Simulation summary

compound & symmetry & functional & density [g/cm³] & energy above competing phases [meV/atom] & cohesive energy [eV/atom] \\
\hline
LaMg₃N₃ & P6₃/mmc & r2SCAN & 4.21 & 73 & 4.37 \\